DFT results

DD-PBE0 on r²SCAN geometries predicts that an added Pb atom in a-Si3N4 (q = +2, midgap Fermi level, mean over the most stable site in each supercell) (remark: not checked against measurements; a learned potential made the glass; the guest binds to a flaw of the glass in some cells) has a solution energy relative to a free Pb atom of -0.28 eV.

LAK with a full core hole on r²SCAN geometries gives an O atom (of a hydroxyl; neighbours Zn at 2.00 Å (which has 4 O), In at 2.16 Å (5 O), In at 2.60 Å (6 O); H at 0.977 Å; 0.98 Å from the defect) at interstitial H (charge +1; as a hydroxyl; nearest metals Zn at 2.3 Å, In at 2.5 Å, Zn at 2.8 Å, In at 2.9 Å and Zn at 3.1 Å) in amorphous InGaZnO4 (cooled at 270 K/ps) (1 eV broadening, energy scale calibrated to ZnO's measured peak) (remark: such values missed their lab check; a learned potential made the glass) an O K-edge onset energy (σ = 0.25 Mb) of 533.43 eV, an E_centroid (O K-edge XAS, 528–548 eV) of 539.14 eV, a position of the 1st of 2 absorption peaks at the O K edge of 535.7 eV and an energy of the 2nd of 2 peaks in the O K-edge XANES of 539.4 eV.